Computed values

At the r²SCAN+rVV10 level, wurtzite Al0.75Sc0.25N with Ti on 12.5% of the cation sites and compensating vacancies on 4.17% of the cation sites (stress-free, one quasi-random Al28Sc12Ti6N48 cell) shows a calculated density of 3.464 g/cm³, an effective polar phonon frequency (⊥ c) of 604 cm-1 and an effective polar phonon frequency (∥ c) of 390 cm-1.

According to r²SCAN+rVV10, the tetragonal (P42/nmc) phase of ZrO<sub>2</sub> doped with Al on 6.25% of cation sites, with 1.56% of the O sites vacant for charge compensation (epitaxial constraint: polar phase (001), biaxial strain +1%, orientation of lowest energy for this phase, 1 SQS, Zr<sub>30</sub>Al<sub>2</sub>O<sub>63</sub>) (remark: the tetragonal cell is distorted, and is tetragonal only on average) has a calculated density of 5.785 g/cm³ and an ω<sub>eff</sub> of the polar phonons of 263 cm-1.

At the rev-vdW-DF2 level, solid Sn(C9H18NO)(hmds) (C9H18NO has SMILES CC(C)(C)N=C([O-])C(C)(C)C) (4 formula units per primitive cell of the P21/c molecular crystal) shows a calculated density of 1.363 g/cm³ and a unique-axis lattice constant of 14.699 Å.

According to r²SCAN+rVV10, the tetragonal (P42/nmc) phase of HfO<sub>2</sub> doped with Sc on 18.8% of cation sites, with 4.69% of the O sites vacant for charge compensation (unstressed, disorder represented by a single Hf<sub>26</sub>Sc<sub>6</sub>O<sub>61</sub> quasirandom cell) (remark: the tetragonal cell is distorted, and is tetragonal only on average; nearer to cubic than to tetragonal) has a calculated density of 9.378 g/cm³ and an ω<sub>eff</sub> of the polar phonons of 285 cm-1.

At the r²SCAN+rVV10 level, polar orthorhombic (Pca21) Hf<sub>0.5</sub>Zr<sub>0.5</sub>O<sub>2</sub> with Ca on 9.38% of the cation sites and compensating vacancies on 4.69% of the O sites (unstressed, disorder represented by a single Zr<sub>15</sub>Hf<sub>14</sub>Ca<sub>3</sub>O<sub>61</sub> quasirandom cell) (remark: a more distorted form of the stress-free polar phase is lower) shows a calculated density of 7.554 g/cm³ and an ω<sub>eff</sub> of the polar phonons of 257 cm-1.

According to r²SCAN+rVV10, w-Al<sub>0.75</sub>Sc<sub>0.25</sub>N:(Be,O) with Be substituting 2.08% of cations and O substituting 2.08% of anions (unstressed, disorder represented by a single Al<sub>35</sub>Sc<sub>12</sub>BeN<sub>47</sub>O quasirandom cell) has a calculated density of 3.350 g/cm³, an effective polar phonon frequency (⊥ c) of 627 cm-1 and an effective polar phonon frequency (∥ c) of 517 cm-1.

At the rev-vdW-DF2 level, solid Zr(C7H7)(C5H5) (C7H7 has SMILES C1=CC=C[CH-]C=C1) (molecular crystal, space group Pnma, Z = 4) shows a calculated density of 1.741 g/cm³, a shortest lattice parameter of 8.208 Å, an intermediate unit cell dimension of 10.479 Å, a largest lattice constant of 10.979 Å and a lowest zone-center optical phonon frequency of 25 cm-1.

According to r²SCAN+rVV10, polar orthorhombic (Pca21) HfO2 with Nb on 6.25% of the cation sites and N on 3.12% of the anion sites (stress-free, one quasi-random Hf30Nb2O62N2 cell) has a calculated density of 10.305 g/cm³ and an ω<sub>eff</sub> of the polar phonons of 311 cm-1.

According to DFT (PBEsol), non-crystalline Ni<sub>3</sub>Si (structure obtained by quenching the liquid) (remark: one sample is partly crystalline; a learned potential made the glass) has a mass per unit volume of 7.87 g/cm³ and a volume change from the Pm-3m crystal with as many atoms (uncertain by 0.5 points or more) of 4.1 %.

According to r²SCAN+rVV10, polar orthorhombic (Pca21) HfO2 with Gd on 6.25% of the cation sites and compensating vacancies on 1.56% of the O sites ((111) film at -3% biaxial strain, one quasi-random Hf30Gd2O63 cell) has a calculated density of 10.667 g/cm³ and an ω<sub>eff</sub> of the polar phonons of 315 cm-1.

At the r²SCAN+rVV10 level, polar orthorhombic ZrO<sub>2</sub> whose cation sites are 6.25% Gd and 3.12% Ce, with 1.56% of the O sites vacant to compensate (unstressed, disorder represented by a single Zr<sub>29</sub>Gd<sub>2</sub>CeO<sub>63</sub> quasirandom cell) shows a calculated density of 6.170 g/cm³ and an ω<sub>eff</sub> of the polar phonons of 290 cm-1.

At the r²SCAN+rVV10 level, the tetragonal (P42/nmc) phase of Hf<sub>0.5</sub>Zr<sub>0.5</sub>O<sub>2</sub> doped with Sb on 6.25% of cation sites, with 1.56% of the O sites vacant for charge compensation (unstressed, disorder represented by a single Hf<sub>15</sub>Zr<sub>15</sub>Sb<sub>2</sub>O<sub>63</sub> quasirandom cell) (remark: the tetragonal cell is distorted, and is tetragonal only on average) shows a calculated density of 8.142 g/cm³ and an ω<sub>eff</sub> of the polar phonons of 232 cm-1.